Calculated properties

At the PBEsol level, Ga2 Mg1 P4 Si1 in No. 121 shows a lowest optical phonon at the zone centre (negative if imaginary) of 104.8 cm⁻¹, a mean electronic relative permittivity of 9.993, a mean lattice thermal conductivity at 300 K of 25.17 W/(m K), a lattice thermal conductivity across the c axis at 300 K of 25.96 W/(m K), a lattice thermal conductivity along the c axis at 300 K of 23.58 W/(m K) and a mean lattice thermal conductivity at 300 K with a single isotope of each element of 25.68 W/(m K). At the PET-OMat-S (machine-learned potential) level, Al1 Ga3 La2 Zn4 in No. 21 shows a lowest optical phonon at the zone centre (negative if imaginary) of 61.77 cm⁻¹.